| Crystal | Space group | Theory | Remark | Top optical phonon [cm-1] |
|---|---|---|---|---|
| magnesium zinc telluride Mg2Zn5Te7 | R3m, rhombohedral | GGA-PBEsol | without LO-TO splitting | 292 |
| LaAgZnGa2 | I-4m2 | PET-OMat-S (machine-learned potential) | without LO-TO splitting | 209 |